Ca2OSe (Cmcm); r²SCAN; volumetric mass density: 3.46 g/cm³; energy above the lowest-energy combination of other phases: 76 meV/atom; cohesive energy: 5.08 eV per atom
trigonal rubidium iron molybdate (No. 147); r²SCAN+U; mean atomic volume: 17 Å³/atom
Mn3IrC (Pm-3m); r²SCAN; largest site-resolved magnetic moment: 2.84 μ_B; magnetization: 0.00 T; magnitude of the spin polarization at the Fermi level: 0.00 %; energy by which FM order is favored over the best competing order: -209 meV per magnetic atom
monoclinic InSb2Sc (No. 7); r²SCAN+rVV10; calculated bandgap energy: 0.0 eV
tetragonal Ni3Pt4 (No. 139), (105)-oriented surface; r²SCAN; γ_surf: 1.9 J/m2
tetragonal Bi3CuSn2 (No. 100); r²SCAN+rVV10; net magnetic moment μ: 0.0 μ_B/atom
tetragonal NbO4Zr (No. 113); r²SCAN; net magnetic moment μ: 0.0 μ_B/atom
orthorhombic LaSbSiZn (No. 59); r²SCAN+rVV10; E_f: -0.7 eV per atom
monoclinic AuGaO5Pd2 (No. 11); r²SCAN; volumetric mass density: 8.10 g/cm³; energy above the lowest-energy combination of other phases: 55 meV/atom; cohesive energy: 4.03 eV per atom
monoclinic N4Ti2Zn3 (No. 14); r²SCAN; volumetric mass density: 5.31 g/cm³; energy above the lowest-energy combination of other phases: 48 meV/atom; cohesive energy: 4.56 eV per atom; Fermi-level density of states: 0.03 per eV per atom
tetragonal Pt3W (No. 139); r²SCAN; net magnetic moment μ: 0.0 μ_B/atom
triclinic CuF5Mo (No. 2); r²SCAN+U; G: 22 GPa; elastic modulus (E): 56 GPa
tetragonal CF7Y (No. 140); r²SCAN+rVV10; E_f: -2.9 eV per atom
CsTiF5 (Pnma); r²SCAN+rVV10; G: 10 GPa; elastic modulus (E): 27 GPa
PbNiO3 (R3c); HSE; average altermagnetic spin splitting (HSE06): 0.036 eV
Ni2SiO5 (C2/m); HSE (remark: the magnetic order is undecided); largest site-resolved magnetic moment: 0.90 μ_B; magnetization: 0.27 T; energy by which FM order is favored over the best competing order: 0.0 meV per magnetic atom